Simulation summary

According to LC-ωPBE, orthorhombic Fr2MgSeS [#46] (remark: doubtful: it includes the strain energy of another functional's geometry) has a ΔE_mix vs. Ibam Fr2MgS2 and Ibam Fr2MgSe2 of 3.438 meV atom⁻¹.